Simulation summary

r2SCAN+rVV10 gives orthorhombic Ni2YLaTe5 (space group Cmcm, orthorhombic) a volume of 25 Å^3/atom.